First-principles data

With r²SCAN, we obtain for a free-standing 0.71 nm thick (111) film of Al3Sc (space group Pm-3m) (3 atomic layers, with 3.5 H atoms/nm² adsorbed in an ordered layer on the top face, 300 K, current along [10-1]) (remark: not checked against measurements; for the clean film: very sensitive to the Fermi level) a ballistic conductance relative to the clean film along the same crystal direction of 1.10.